- In2GaAsSb2 (Imm2, orthorhombic), +0.75% uniaxial strain along [010]: PBE E_strained − E_unstrained 0.348 meV/atom, σ (uniaxial, tension positive) 0.481 GPa
- MoSeTe (R3m, rhombohedral), +1.2% biaxial strain in the (0001) plane: PET-OMat-S+D3(BJ) (machine-learned potential) E_strained − E_unstrained 3.733 meV/atom, mean in-plane stress (negative in compression) 2.062 GPa
- Ti2RuIrO8 (Cmm2, orthorhombic), -2% uniaxial strain along [010]: SevenNet-0 (machine-learned potential) E_strained − E_unstrained 3.700 meV/atom, σ (uniaxial, tension positive) -5.354 GPa
- laurite (ruthenium disulphide), -3% uniaxial strain along [111]: PET-OMAD-S (machine-learned potential) E_strained − E_unstrained 9.938 meV/atom, σ (uniaxial, tension positive) -7.356 GPa
- MgLuIn3Tl3 (P-4m2), +0.5% biaxial strain in the (001) plane: PET-OMat-S (machine-learned potential) E_strained − E_unstrained 0.217 meV/atom, mean in-plane stress (negative in compression) 0.248 GPa
- ZrTiN (Cmmm, orthorhombic), +1% uniaxial strain along [010]: PET-OMAD-S (machine-learned potential) E_strained − E_unstrained 1.226 meV/atom, σ (uniaxial, tension positive) 2.818 GPa
- MgCdZn2O4 (Cm), +3% uniaxial strain along [010]: PW91 E_strained − E_unstrained 3.193 meV/atom, σ (uniaxial, tension positive) 2.502 GPa
- L21 MnPd2Sb, +1.6% uniaxial strain along [001]: MACE-MPA-0 (machine-learned potential) E_strained − E_unstrained 0.150 meV/atom, σ (uniaxial, tension positive) 0.181 GPa
- half-Heusler yttrium platinum antimonide, -1% biaxial strain in the (001) plane: PBE E_strained − E_unstrained 2.645 meV/atom, mean in-plane stress (negative in compression) -1.761 GPa
- CuIn2SnO6 (P-6m2, hexagonal), +1% biaxial strain in the (0001) plane: CHGNet 0.3.0 (machine-learned potential) E_strained − E_unstrained 1.641 meV/atom, mean in-plane stress (negative in compression) 2.141 GPa
- tetragonal zinc phosphide, -2% uniaxial strain along [110]: MACE-MPA-0+D3(BJ) (machine-learned potential) E_strained − E_unstrained 1.258 meV/atom, σ (uniaxial, tension positive) -1.105 GPa
- high-temperature clinoenstatite (magnesium metasilicate) (C2/c, monoclinic), +3% biaxial strain in the (001) plane: PW91 E_strained − E_unstrained 9.141 meV/atom, mean in-plane stress (negative in compression) 4.526 GPa
- La2LuAlO6 (C2/m, monoclinic), -1.6% uniaxial strain along [001]: MACE-MPA-0+D3(BJ) (machine-learned potential) E_strained − E_unstrained 2.685 meV/atom, σ (uniaxial, tension positive) -4.252 GPa
- AlBN2 (Pmc21, orthorhombic), +3% uniaxial strain along [100]: r²SCAN E_strained − E_unstrained 9.552 meV/atom, σ (uniaxial, tension positive) 12.81 GPa
- WMoSi4 (P2), +1.5% biaxial strain in the (001) plane: HSE06 (remark: doubtful: it includes the strain energy of another functional's geometry) E_strained − E_unstrained 5.765 meV/atom
- PtZrSSe3, atomically thin sheet, +1.5% biaxial strain in its plane: PET-OMAD-S (machine-learned potential) E_strained − E_unstrained 3.782 meV/atom, average in-plane stress σ_2D (+ tensile, − compressive) 1.069 N/m